[DFT-HSE06] MgAg2SnSe4 [I-42m], -0.75% biaxial strain in the (110) plane: out-of-plane strain normal to (110) = 0.715 %